First-principles data

When GaAl4P2As3 [I-4m2] is calculated with PET-MAD-S 1.6 (machine-learned potential), the bulk elastic modulus is 72 GPa.
When a neutral Se vacancy (V_Se) (site 2 of 2) in Y₆GeP₂Se₃ [P1̄, No. 2] (relative to the pure elements, supercell of 36 atoms) is calculated with hybrid DFT (HSE06) (remark: doubtful: it includes the strain energy of another functional's geometry), the E_form is 4.5 eV.
We ran DFT (r2SCAN) on Ba₃Se₂Po [P3̄m1, No. 164] and found that its unit-cell parameter a is 4.818 Å and its unit-cell edge length c is 11.87 Å.
We ran PET-MAD-S 1.6+D3(BJ) (machine-learned potential) on SnSrLi₂Se₄(100) surface [I4̄2m, No. 121] (thickness t = 3.5 Å) and found that its surface energy γ is 0.5 J m⁻².
When Bi substituting for Sn (Bi_Sn) in SnCdPSb [P1, No. 1] (1 out of 10) is calculated with DFT (r2SCAN) (remark: doubtful), the substitutional energy is 1.1 eV.
We ran HSE12 on Al₅NP₃As(010) surface [Imm2, No. 44] (thickness t = 7.5 Å) and found that its calculated E_g^dir is 2.082 eV.
When a sheet of SnO [Pca21] (2 layers) is calculated with r2SCAN+SOC, the conduction-band effective mass is 0.55 m_e.
When Ga₂MnMo₃C₂(112̄0) surface [P3m1, No. 156] (thickness t = 6.0 Å) is calculated with hybrid DFT (HSE06) (remark: doubtful: it includes the strain energy of another functional's geometry), the surface energy γ is 2.2 J m⁻².